Computed values

Within rev-vdW-DF2, the band of the antisymmetric Hf-F stretch of F bonded to two Hf (one mode per cell) on amorphous HfO₂ with a surface F coverage of 6.7 nm⁻² (cell area 1.2 nm²) (remark: not checked against measurements; one small patch, and a learned potential made the glass) is found to have an infrared band strength per cell for out-of-plane polarisation of 3.4 km/mol.